harmonic transition-state theory on optB88-vdW//rev-vdW-DF2 gives CNH2* → CNH* + H* on the Si-terminated TaSi2(10-12) surface (remark: the same calculation in rev-vdW-DF2 missed its lab check on barriers; the surface itself rearranges) a decadic logarithm of the forward rate coefficient in s⁻¹ at 200 °C of 4.7, a decadic logarithm of the forward rate coefficient in s⁻¹ at 300 °C of 6.3, a decadic logarithm of the forward rate coefficient in s⁻¹ at 400 °C of 7.4 and a log₁₀(k_−1/s⁻¹), reverse step, per site with θ = 1 for each reacting adsorbate, T = 300 °C of 3.6.